DFT results

Compound, Symmetry, Case, measured, Theory, Remark, Result
Zn3Al4Ga, R-3m, strained +1.2% in shear between [1-100] and [11-20], -, DFT (PBEsol), -, mean density of states in a window of roughly ±0.2 eV centred on EF 0.346 states/eV per atom; strain energy Es 0.063 meV/atom; shear stress component 0.158 GPa
Nb2WReS8, Amm2, -, -, rVV10, -, mean density of states in a window of roughly ±0.4 eV centred on EF 0.389 states/eV per atom; ΔE relative to the Pmm2 ordered structure (0% unlike pairs) -57.75 meV/atom
C2H12Ga2N2, P21/c, +0.75% shear strain between [001] and [010], -, DD-r²SCANH, -, computed Eg 7.85 eV
FeNi9Cu2, P4/mmm, uniaxial strain ∥ [001]: +2.4%, -, r2SCAN meta-GGA, -, mean atomic volume 10.8 A^3/atom
SnCd5Se3TeS2, Cm, -, -, r2SCAN meta-GGA, -, computed Eg 0.00 eV
Hf4Co2NiPt, Pm, external pressure of 20 GPa, -, HSE06 hybrid DFT, -, computed Eg 0.00 eV
PuGe3, Pm-3m, -, -, DFT-LDA, not the ground state, second-order elastic constant C44 69.05 GPa; maximum local spin moment 4.426 μ_B; VRH Poisson's ratio 0.239; longitudinal wave speed cL in a polycrystal 4.105 km s⁻¹; S-wave velocity of the polycrystalline material 2.404 km s⁻¹; θD from elastic constants 304.3 K
La2SiO5, C2/c, -3% biaxial strain in the (001) plane, "unstrained La2SiO5 (P21/c): refractive index = 1.875 (at 589 nm, greatest principal value)", DFT (PBEsol), -, lowest optical-branch frequency at the BZ center (negative for an imaginary mode) 21.41 1/cm; ε∞ (isotropic average) 3.699; static refractive index n(0) averaged over directions 1.923
MnIrO4, P21, on the lattice of MnCoO4, -, rVV10, -, bulk modulus B0 110 GPa
CH3Cl3Sn, Pnma, at 3 GPa, -, r²SCAN+D3(BJ), -, computed Eg (direct) 4.067 eV
Ni4Au3, I4/mmm, ISPIN = 1, -, HSE06 hybrid DFT, -, computed Eg 0.00 eV
Ga5Al2Sb7, I-4m2, -, -, r2SCAN meta-GGA, -, mh* (harmonic average over directions) 0.103 m_e